{"formula": "m-hafnia", "case": "nitrogen interstitial, total magnetization (μB): 0 for q = +3, 1 for q = +2", "xc": "HISS", "remark": "such barriers missed their lab check, and real ones can be far lower", "Marcus capture barrier (electron capture at charge +3) [eV]": 2.40}
{"formula": "c-silicon", "case": "germanium-vacancy complex (V_Si–Ge_Si), net magnetization 0 μB (q = 0), 1 μB (q = -1), metastable geometry for q = -1", "xc": "HISS", "remark": "the spin is unsure; a lower electronic state was found; other motions may carry the capture; such barriers missed their lab check, and real ones can be far lower", "Marcus capture barrier (hole capture at charge -1) [eV]": 0.36}
{"formula": "monoclinic zirconium dioxide", "case": "zirconium vacancy, total magnetization (μB): 0 for q = 0, 1 for q = -1", "xc": "DD-r²SCAN", "remark": "a lower electronic state was found; one vibration describes it poorly; the host also self-traps holes; from an extrapolated curve; such barriers missed their lab check, and real ones can be far lower", "Marcus capture barrier (hole capture at charge -1) [eV]": 0.11}
{"formula": "β-silicon nitride", "case": "silicon self-interstitial, total magnetization (μB): 0 for q = +2, 1 for q = +1", "xc": "DD-r²SCAN", "remark": "other motions may carry the capture; such barriers missed their lab check, and real ones can be far lower", "Marcus capture barrier (hole capture at charge +1) [eV]": 1.22}
{"formula": "α-quartz SiO2", "sg": "P3221", "case": "Nb on Si's site, net spin 0 μB at charge +1 and 1 μB at charge 0", "xc": "r²SCAN", "remark": "the carrier changes its orbital on the way; such barriers missed their lab check, and real ones can be far lower", "Marcus capture barrier (electron capture at charge +1) [eV]": 0.25, "classical capture barrier from the configuration-coordinate curves (hole capture at charge 0) [eV]": 1.33, "Marcus capture barrier (hole capture at charge 0) [eV]": 1.06}
{"formula": "rutile (titania)", "case": "silver atom occupying a titanium lattice site, total magnetization (μB): 0 for q = +1, 1 for q = 0", "xc": "DD-r²SCAN", "remark": "the same atoms are lower as another defect; depends on the cell's size; such barriers missed their lab check, and real ones can be far lower", "Marcus capture barrier (electron capture at charge +1) [eV]": 1.13}
{"formula": "zinc blende Si0.5Ge0.5", "case": "silicon vacancy, alloy with ordered site occupancy, spin-only moment 2 μ_B at charge state 0, 3 μ_B at charge state -1, higher-energy metastable configuration at charge state 0", "xc": "r²SCAN", "remark": "the spin is unsure; such barriers missed their lab check, and real ones can be far lower", "Marcus capture barrier (electron capture at charge 0) [eV]": 1.63, "Marcus capture barrier (hole capture at charge -1) [eV]": 0.22}
{"formula": "4H-SiC", "sg": "P63mc", "case": "interstitial Rh, net spin 2 μB at charge +1 and 1 μB at charge 0, in a metastable form at charge 0", "xc": "HSE06", "remark": "the spin is unsure; the carrier changes its orbital on the way; one vibration describes it poorly; such barriers missed their lab check, and real ones can be far lower", "Marcus capture barrier (electron capture at charge +1) [eV]": 0.12, "classical capture barrier from the configuration-coordinate curves (hole capture at charge 0) [eV]": 0.64, "Marcus capture barrier (hole capture at charge 0) [eV]": 0.03}
{"formula": "wurtzite GaN", "sg": "P63mc", "case": "Mn on Ga's site next to a vacancy of Ga, net spin 4 μB at charge +1 and 5 μB at charge 0", "xc": "DD-r²SCAN", "remark": "the spin is unsure; such barriers missed their lab check, and real ones can be far lower", "Marcus capture barrier (electron capture at charge +1) [eV]": 1.20, "Marcus capture barrier (hole capture at charge 0) [eV]": 0.05}
{"formula": "monoclinic gallium(III) oxide", "case": "nickel atom occupying a gallium lattice site, Ga site type: 6 × O at mean 2.00 Å, spin polarization 1 μB at q = 0 and 2 μB at q = -1", "xc": "HSE06", "remark": "a lower electronic state was found; the host also self-traps holes; such barriers missed their lab check, and real ones can be far lower", "Marcus capture barrier (hole capture at charge -1) [eV]": 0.08}
{"formula": "ordered Hf0.5Zr0.5O2", "sg": "No. 7", "case": "platinum atom occupying a hafnium lattice site, total magnetization (μB): 1 for q = -3, 0 for q = -4", "xc": "HISS", "remark": "it has rearranged away from the named sites; one charge is never the lowest (negative U); one vibration describes it poorly; the host also self-traps holes; such barriers missed their lab check, and real ones can be far lower", "Marcus capture barrier (hole capture at charge -4) [eV]": 1.27}
{"formula": "zinc blende gallium(III) arsenide", "sg": "No. 216", "case": "iridium interstitial, net magnetization 2 μB (q = +1), 1 μB (q = 0), metastable geometry for q = +1", "xc": "HISS", "remark": "the spin is unsure; such barriers missed their lab check, and real ones can be far lower", "Marcus capture barrier (hole capture at charge 0) [eV]": 0.03}
{"formula": "diamond-cubic Ge", "sg": "Fd-3m", "case": "N on Ge's site next to Si on Ge's site, net spin 1 μB at charge 0 and 0 μB at charge -1", "xc": "DD-r²SCAN", "remark": "the carrier changes its orbital on the way; such barriers missed their lab check, and real ones can be far lower", "Marcus capture barrier (electron capture at charge 0) [eV]": 0.02, "Marcus capture barrier (hole capture at charge -1) [eV]": 0.00}
{"formula": "cubic indium(III) oxide", "case": "scandium atom occupying an indium lattice site, In site type: 6 × O at mean 2.19 Å, spin polarization 1 μB at q = +1 and 0 μB at q = 0", "xc": "HISS", "remark": "from an extrapolated curve; such barriers missed their lab check, and real ones can be far lower", "Marcus capture barrier (electron capture at charge +1) [eV]": 0.54}
{"formula": "Si2N2O (disilicon dinitride oxide)", "sg": "No. 36", "case": "aluminum atom occupying a silicon lattice site, total magnetization (μB): 1 for q = 0, 0 for q = -1", "xc": "HISS", "remark": "the carrier changes its orbital on the way; such barriers missed their lab check, and real ones can be far lower", "Marcus capture barrier (hole capture at charge -1) [eV]": 0.00}
{"formula": "α-aluminum oxide", "case": "aluminum vacancy, total magnetization (μB): 1 for q = -2, 0 for q = -3", "xc": "HISS", "remark": "the carrier changes its orbital on the way; such barriers missed their lab check, and real ones can be far lower", "Marcus capture barrier (hole capture at charge -3) [eV]": 0.09}